DFT results

## hafnium [P6_3/mmc], substitutional Mg dopant (MgHf)
optB86b-vdW on r2SCAN geometries results
remark: not checked against measurements
dissolution energy of Mg, referenced to bulk Mg: 0.29 eV

## titanium carbide [Fm-3m], interstitial N (N_i), preferred site, N from NH3 with H2 evolution
RPBE on rescaled r2SCAN geometries results
remark: not checked against measurements; the lowest interstitial has a host atom off its site, which may take a high barrier to reach; in the undisturbed crystal it would dissolve less, bind to vacancies much more strongly and perhaps move faster
solution energy without ZPE correction: 2.23 eV
energy of dissolution (r2SCAN ZPVE included): 1.82 eV

## titanium disilicide [Cmcm], interstitial Zn (Zn_i)
PBEsol on r2SCAN geometries results
remark: not checked against measurements
dissolution energy of Zn, referenced to bulk Zn: 3.64 eV

## one extra Sn atom in porous carbon-doped silicon oxide (SiCOH) with two methyl groups for each three Si, total cell charge 0, mean over cells of the lowest-energy site
PBEsol on r2SCAN geometries results
remark: not checked against measurements; the glass is a bond-switching model
heat of solution relative to bulk Sn: 2.31 eV
E_sol vs. isolated Sn atom: -1.26 eV

## niobium trialuminide [I4/mmm], Nb-site vanadium, chemical potentials bounded by the elemental phases or spontaneous vacancy formation, competing compounds not considered
PBEsol on r2SCAN geometries results
remark: not checked against measurements
defect formation energy of dissolved V, Nb-rich chemical potentials, bulk V reference: 0.70 eV
defect formation energy of dissolved V, Al-rich chemical potentials, bulk V reference: -1.00 eV

## NbN [P-6m2], F trapped at a vacancy of N, F next to 6 Nb and 8 N, including the vacancy's formation, F taken from F2 gas, removed N referred to the pure element
DFT-r2SCAN results
remark: not checked against measurements
solution energy without ZPE correction: 1.21 eV
dissolution energy including zero-point vibrational energy: 1.24 eV

## palladium silicide [P-62m], Si-site Au (AuSi), most favorable crystallographically distinct site
RPBE on r2SCAN geometries results
remark: not checked against measurements
dissolution energy of Au with elemental bulk Au and Si as reference states: 1.71 eV

## ZrSiO4 in non-crystalline form, one H2 molecule, guest in the most stable position of one cell, its centre 2.79 Å from the nearest atom of the empty glass, nearest guest–host pair H–O at 2.47 Å
rev-vdW-DF2 on r2SCAN+rVV10 geometries results
remark: not checked against measurements; a learned potential made the glass
ΔE_sol (free gas → dissolved state, negative if exothermic): -0.13 eV

## added Rh atom in a-CaMgSi2O6, defect charge +3, EF at mid-gap, mean over cells (lowest-energy site in each)
HSE06 on r2SCAN geometries results
remark: not checked against measurements; a learned potential made the glass
E_sol vs. isolated Rh atom: -1.32 eV

## tantalum diboride [P6/mmm], Ta-site Hf (HfTa)
PBEsol on r2SCAN geometries results
remark: not checked against measurements
dissolution energy of Hf with elemental bulk Hf and Ta as reference states: -1.17 eV

## added Ag atom in a-Zn2SiO4, defect charge +2, EF at mid-gap, mean over cells (lowest-energy site in each)
HSE06 on r2SCAN geometries results
remark: not checked against measurements; a learned potential made the glass
E_sol vs. isolated Ag atom: -0.49 eV

## GeS2 in non-crystalline form, one CO molecule, guest in the most stable position of one cell, its centre 3.04 Å from the nearest atom of the empty glass, nearest guest–host pair O–S at 3.13 Å
PBE0-D3(BJ) on r2SCAN+rVV10 geometries results
remark: not checked against measurements; a learned potential made the glass
ΔE_sol (free gas → dissolved state, negative if exothermic): -0.20 eV

## an extra Ag atom in amorphous AlN, charge +1, Fermi level at mid-gap, mean over cells' lowest sites
DFT-r2SCAN results
remark: not checked against measurements; a learned potential made the glass; the glass settled further in some cells
heat of solution relative to bulk Ag: 2.01 eV
E_sol vs. isolated Ag atom: -0.86 eV

## Ru2Al3 [I4/mmm], Al-site Fe (FeAl), most stable of the symmetry-inequivalent sites, chemical-potential limits from the pure elements or the onset of spontaneous vacancies, other compounds neglected
PBEsol on r2SCAN geometries results
remark: not checked against measurements
defect formation energy of dissolved Fe, Ru-rich chemical potentials, bulk Fe reference: 0.47 eV
defect formation energy of dissolved Fe, Al-rich chemical potentials, bulk Fe reference: 1.59 eV

## Mo2C [Pbcn], Na on Mo's site, rich limits set by the pure elements or spontaneous vacancies, ignoring other compounds
DFT-r2SCAN results
remark: not checked against measurements
defect formation energy of dissolved Na, Mo-rich chemical potentials, bulk Na reference: 2.38 eV
defect formation energy of dissolved Na, C-rich chemical potentials, bulk Na reference: 2.12 eV

## interstitial Ti in a-SiOₓ with stoichiometry parameter x = 1.5, defect charge +3, EF at mid-gap, mean over cells (lowest-energy site in each)
PBEsol on r2SCAN geometries results
remark: not checked against measurements; the glass is a bond-switching model; the glass settled further in some cells
heat of solution relative to bulk Ti: 5.60 eV
E_sol vs. isolated Ti atom: -0.23 eV